Within derived from first-order quasi-harmonic phonons in HSE06 (with r2SCAN's k-mesh correction), Mg4P6N12Te [No. 160] is found to have a thermoelastic relaxation strength at room temperature (HSE06) of 1.17 parts per thousand.
Within derived from first-order quasi-harmonic phonons in HSE06 (with r2SCAN's k-mesh correction), SrLa2Si6ON10 [No. 100] is found to have a thermoelastic relaxation strength at room temperature (HSE06) of 2.38 parts per thousand.
Si3PON5 [No. 1] was studied in derived from first-order quasi-harmonic phonons in HSE06 (with r2SCAN's k-mesh correction), where its thermoelastic relaxation strength at room temperature (HSE06) equals 0.19 parts per thousand.
Zn3BeSi2O8 [C2] was studied in derived from first-order quasi-harmonic phonons in HSE06 (with r2SCAN's k-mesh correction), where its thermoelastic relaxation strength at room temperature (HSE06) equals 2.11 parts per thousand.
Within derived from first-order quasi-harmonic phonons in HSE06 (with r2SCAN's k-mesh correction), AlSi2ON3 [No. 11] is found to have a thermoelastic relaxation strength at room temperature (HSE06) of 0.35 parts per thousand.
Within derived from first-order quasi-harmonic phonons in HSE06 (with r2SCAN's k-mesh correction), Sc2Si2O7 [No. 14] is found to have a thermoelastic relaxation strength at room temperature (HSE06) of 2.30 parts per thousand.
Within derived from first-order quasi-harmonic phonons in HSE06 (with r2SCAN's k-mesh correction), Ag2ZnSiS4 [Pc] is found to have a thermoelastic relaxation strength at room temperature (HSE06) of 11.06 parts per thousand.